Simulation summary

Al_Zn-doped MgZnO2 (Pmc21) at 6.25% site fraction, 1.3×10²¹ Al/cm³, ordered alloy, periodically repeated neutral dopants, lattice constants fixed at the undoped r2SCAN values, no SOC | LAK on r²SCAN geometries (remark: not checked against measurements) | εF − εc for the undoped host with a jellium background at matched electron concentration: 1.086 eV